First-principles data

| Crystal | Space group | Method | Remark | Volume [Å³/atom] |
|---|---|---|---|---|
| Ga8N7Sb | I-42m | PET-OMat-S (machine-learned potential) | - | 13.5 |
| Ti5Co4Ag | P4/mmm | EAM (force field) | doubtful: it relaxed to a cell whose proportions differ from the given one's by over 8% | 14.9 |